{"formula": "Sn5PbSe2S4", "sg": "C2", "xc": "PET-MAD-S 1.6 (machine-learned potential)", "average volume per atom [A^3/atom]": 26.4}